formula, case, method, remark, "surface stress σs parallel to the 5.25 Å side of the cell (+ tensile, − compressive) [N/m]", in-plane surface stress normal to the 5.25 Å lattice vector (positive = tensile) [N/m], magnitude of the surface shear stress along the 5.25 Å cell edge [N/m]
"freestanding HfO2 membrane with (110) faces and 8 cation layers, derived from the monoclinic P21/c polymorph", clean surface, r²SCAN+rVV10, not checked against measurements, -2.43, 1.67, 0.23
isolated slab with 6 metal-atom layers built from bulk ferroelectric Pca21 Hf0.5Zr0.5O2 in the (011) orientation, "P ∥ c, alt. Hf/Zr planes, 1×2 cell, 1 O²⁻ per 75 Å² relocated from (−) face to (+) face", r²SCAN+rVV10, not checked against measurements, -1.17, 4.78, 1.14